With r2SCAN meta-GGA, we obtain for Y6Ni2S (space group P21/c) an average Bader volume of Y of 22.2 Å3, an average Bader volume of Ni of 34.8 Å3 and an average Bader volume of S of 25.8 Å3. Calculations on Tl3LaTe2O9 (space group P63/mmc) with r2SCAN meta-GGA yield a per-atom electron population of the occupied La(4f) states of 0.2, a La 4f-band center vs. VBM (occupied states) of -2.15 eV, a per-atom electron population of the occupied Te(5s) states of 0.7, a Te 5s-band center vs. VBM (occupied states) of -9.31 eV, a per-atom electron population of the occupied Te(5p) states of 1.3 and a Te 5p-band center vs. VBM (occupied states) of -5.22 eV.